compound; space group; system; functional; result
Ti3P; Pnma; partner: sapphire(0001); r2SCAN+rVV10; "interfacial adhesion work W_adh with α-alumina (0001) (DFT, r²SCAN+rVV10) 2.67 J/m²; r2SCAN+rVV10 ratio of work of adhesion on sapphire(0001) to work of cohesion 0.52"
Zr3P; Cmcm, No. 63; -; r2SCAN+rVV10; "interfacial adhesion work W_adh with α-alumina (0001) (DFT, r²SCAN+rVV10) 1.98 J/m²; r2SCAN+rVV10 interface energy with α-Al₂O₃(0001) 2.13 J/m²; r2SCAN+rVV10 ratio of work of adhesion on sapphire(0001) to work of cohesion 0.50"